Computed values

AgMg2InTe4(101) slab in I-42m, tetragonal | DFT-r2SCAN | surface energy 0.4 J/m²
K2PtSe2 in Immm, orthorhombic | perturbation theory (r²SCAN) | electronic permittivity, as AMSET was given it 5.6
In8Se in I4/mmm, tetragonal | DFT-r2SCAN | formation energy -0.1 eV per atom
InGeSe in R-3m, rhombohedral | vdW-DF3-opt2 | density 5.33 g/cm³ | energy above competing phases 9 meV/atom | states at Fermi level 0.00 per eV per atom
Dy3Sc2S7 in C2/m | DFT-r2SCAN | shear modulus 47 GPa | Young's modulus 119 GPa
Cu2CdSnSe2S2 in C2, monoclinic | DFT-HSE06 | net magnetic moment 0.0 μB per atom
Sc2Ti2N3 in I4/mmm, tetragonal | DFT-r2SCAN | formation energy -1.7 eV per atom
BiCo2O6 in P-31m, wavelength: 633, thickness: 10 | DFT-r2SCAN | yellowness b* -2 | chroma C* 4 | share of sunlight that a flat surface absorbs 62 % | transmittance of daylight through a film 10 nm thick 59 % | width of the hyperbolic range of photon energy 0.00 eV | contrast of the reflectance between polarisations at 633 nm 5 points